{"formula": "ZnSnF4", "sg": "P-1", "xc": "r2SCAN meta-GGA", "rigidity modulus [GPa]": 28.0, "E [GPa]": 66.6, "Poisson ratio (ν)": 0.19, "density ρ [g/cc]": 5.28, "K [GPa]": 33.7, "A_U": 0.71}
{"formula": "Ba2Cu2Se2S", "sg": "C2/m", "xc": "r2SCAN+rVV10", "rigidity modulus [GPa]": 26.9, "E [GPa]": 69.4, "Poisson ratio (ν)": 0.29, "density ρ [g/cc]": 5.85, "K [GPa]": 54.8, "A_U": 0.72}
{"formula": "Y3GaO", "sg": "Pm-3m", "xc": "r2SCAN meta-GGA", "rigidity modulus [GPa]": 52.9, "E [GPa]": 133, "Poisson ratio (ν)": 0.26, "density ρ [g/cc]": 5.68, "K [GPa]": 91.0, "A_U": 0.04}
{"formula": "BaSrMgAs2", "sg": "Cmc2_1", "xc": "r2SCAN+rVV10", "rigidity modulus [GPa]": 26.5, "E [GPa]": 65.5, "Poisson ratio (ν)": 0.24, "density ρ [g/cc]": 4.40, "K [GPa]": 40.1, "A_U": 0.55}